Calculated properties

With HSE, we obtain for a (100) film of NbPt3 (about 9 Å thick, with Ni for the outermost Pt) a density of states within about 0.2 eV of the Fermi level of 0.464 states/eV per atom.
Calculations on tetragonal HfZrAg (P4/mmm) with r²SCAN yield a density of states within about 0.2 eV of the Fermi level of 0.439 states/eV per atom.
Calculations on a thin film exposing the (112̄0) face of YCuP (about 8 Å thick, orientation given in the ordered crystal's axes, with gold in place of the outermost copper) with rev-vdW-DF2 yield a density of states within about 0.2 eV of the Fermi level of 0.529 states/eV per atom.
Calculations on orthorhombic Ag₅Cu(0 1 0) surface (Amm2) (8.4 Å thin film) with GGA-PBEsol yield a density of states within about 0.2 eV of the Fermi level of 0.328 states/eV per atom.